DFT results

PBEsol run on HfN(10-10) (space group No. 194), 10.9 Å film finished: density of states within about 0.2 eV of the Fermi energy = 0.369 states/eV per atom
PW91 run on Mg₃BrCl₅, sheet finished: IP = 7.98 eV
PBEsol run on NiPdGe(001) (space group No. 129), 18.6 Å film finished: mean distance to the closest neighbouring atom = 2.408 Å, distance between the top and bottom atomic planes of the slab = 16.52 Å, separation of the closest pair of atoms = 2.354 Å
PBEsol run on GaHf₂Sb₃ (space group No. 115), W on the Hf site, 12.5% W finished: density of states within about 0.4 eV of the Fermi energy = 0.338 states/eV per atom